formula	case	method	first product's Hirshfeld charge on ruthenium [e]	C-H distance (new bond, second product) [Å]	Mayer bond order of the second product's new carbon–hydrogen bond	Hirshfeld (stockholder) charge on the second product's C atom [e]
gas-phase abstraction channel Ru(cymene)(tmm) + CH3 → Ru(cyclo[C(CH(CH2)(CH3))CHCHC(CH3)CHCH])(tmm) + CH4	cymene: p-cymene, tmm: trimethylenemethane	ωB97X-D3(BJ)	0.34	1.10	1.00	-0.17